monoclinic BiCuO2 (P2_1/m, no. 11) by vdW-DF3-opt2 → formation energy -1.01 eV per atom
monoclinic CrGa15Bi8P8(22-1) (C2, no. 5) by r2SCAN+rVV10 → surface energy 0.71 J/m²
monoclinic BaBi2O4(110) (C2/c, no. 15) by DFT (r2SCAN) → surface energy 0.28 J/m²
monoclinic Y8Si7O25(SO3) (Cm, no. 8) by r2SCAN0 → density 4.11 g/cm³, energy above competing phases 65 meV/atom
ThCr2Si2-type LaCo2P2 (I4/mmm) by DFT (r2SCAN) → volume 15.9 Å³ per atom
monoclinic BaMg2Si2O7 (C2/c, no. 15) by DFT (r2SCAN) → bulk modulus 69 GPa
rhombohedral Sc4Ru3Ga (R-3m, no. 166) by DFT (r2SCAN) → net magnetic moment 0.00 μB per atom
Cu2InGaO4 (P-3m1) by hybrid DFT (HSE06) → volume 12.3 Å³ per atom